Crystal & Space group & Case & Functional & Remark & Result \\
\hline
Sn3C2Ge & Imm2 & - & MACE-MPA-0 (machine-learned potential) & - & volume 20 Å³/atom \\
In2GaP3 & Imm2 & - & PBEsol & - & density 4.617 g/cm³; mean distance to the nearest neighbour 2.421 Å; lattice constant a 4.049 Å; lattice constant b 12.15 Å; lattice constant c 5.735 Å; mean distance from the P site to its 4 nearest neighbours 2.483 Å \\
hcp Cu & P63/mmc & -0.8% biaxial strain in the (0001) plane & MEAM (force field) & without LO-TO splitting & top optical phonon 220 cm-1 \\
Mg2Pb3Se5 & I4/mmm & uniaxial ε_[100] = +1.6%, ε⊥ = 0 & HSE03 & - & calculated band gap 1.0 eV \\
TaMo3S8 & Imm2 & uniaxial ε_[001] = +1%, ε⊥ = 0 & PBE+D3(BJ) & - & mean distance to the nearest neighbour 2.412 Å; shortest distance from S to its first shell of neighbours 2.408 Å; longest distance from S to its first shell of neighbours 2.449 Å \\
Cu3In2AlO6 & C2/m & +2% uniaxial strain along [100], other dimensions held & PBEsol & - & energy relative to the unstrained cell 5.461 meV/atom; uniaxial stress, positive in tension 7.311 GPa \\
Pt2CoVSi4 & Pm & - & PBE & - & energy of formation -0.5 eV/atom \\
As2TaNb3Ge4Sb2 & I4mm & - & PBEsol & - & energy of formation -0.4 eV/atom \\
NaCuHgTe2 & P-4m2 & - & MS2 & - & calculated band gap 0.0 eV \\
PbHgTe2 & R-3m & at 2 GPa & r2SCAN & - & change in volume -3.889 % \\
KMgSb & P4/nmm & - & r2SCAN & without LO-TO splitting & top optical phonon 269 cm-1 \\
Y2CaSe4 & Fd-3m & - & r2SCAN & - & calculated band gap 2.5 eV \\